Computed values

crystal  functional  remark  result
P6/mmm NbAu2(10-10) on Cmce LaOS(110)  r²SCAN+rVV10  this method failed a lab check: work of separation  interfacial work of separation 2.66 J m-2
Ti3Pt on diamond(110)  r²SCAN  -  areal energy density of the interface 2.75 J m-2
Fe (110) deposited on β-gallia-type Ga2O3 (100)  r²SCAN+rVV10  this method failed a lab check: a work of adhesion's change between two substrates  interfacial work of separation 1.19 J m-2; work of adhesion (lesser of the work of separation and twice the metal surface energy) 1.19 J m-2; contact angle (CA) 125 degrees
AlxGa1−xSb (x = 0.375)/ZnTe (substrate: Al0.375Ga0.625Sb(110))  HSE06+SOC  -  valence band lineup (Al0.375Ga0.625Sb measured from ZnTe) 0.644 eV; calculated energy gap of Al0.375Ga0.625Sb 1.048 eV; calculated energy gap of ZnTe 1.912 eV
L10 NbIr (101)/rhombohedral RbSmS2 (10-14) interface  r²SCAN+rVV10 with HSE06 band edges  this method failed a lab check: a barrier's change between two metals on one substrate; 4f levels left out  electron injection barrier 0.25 eV; hole injection barrier 2.84 eV
Sb (0001) deposited on V-terminated VB2 (0001)  r²SCAN+rVV10  -  interfacial work of separation 2.74 J m-2; work of adhesion (lesser of the work of separation and twice the metal surface energy) 0.60 J m-2; contact angle (CA) 0 degrees; interface distance d_int 2.12 angstrom
orthorhombic YF3 (010) on top of trigonal Te (10-10)  r²SCAN+rVV10  -  interfacial work of separation 0.22 J m-2; shortest interatomic distance across the interface 3.08 angstrom; interface dipole barrier 0.03 eV
a-Zr0.7Sc0.3O1.13N0.48 on top of GaN  r²SCAN with hybrid band edges  a learned potential made the glass; this method failed a lab check: barrier for electrons  conduction-edge offset (Zr0.7Sc0.3O1.13N0.48 relative to GaN) 0.936 eV
a-Ge0.9Ga0.1O1.95 on top of ML WSe2  r²SCAN with hybrid band edges  a learned potential made the glass; this method failed its lab check  conduction-edge offset (Ge0.9Ga0.1O1.95 relative to WSe2) -0.31 eV; valence-edge offset (hole barrier) 5.174 eV
ML arsenene contacted by 1T-TaS2  r²SCAN+rVV10  -  unrelaxed W_sep 0.266 J m-2; vertical distance between the monolayer and the surface 3.322 angstrom; WF of the contact 5.207 eV; sheet-induced vacuum level shift -0.316 eV
amorphous SiO2/largely crystalline HfO2 with an oxide layer of 75% Ca and 25% Ra  r²SCAN with HSE06's opening  a learned potential made the glass  calculated energy gap of the slab 4.704 eV
vertical HfSSe/PtTeSe heterostructure of monolayers  r²SCAN+rVV10  -  binding energy E_b 14.66 meV/Å²; vertical distance between the layers 3.387 angstrom; interfacial dipole step ΔV -0.025 eV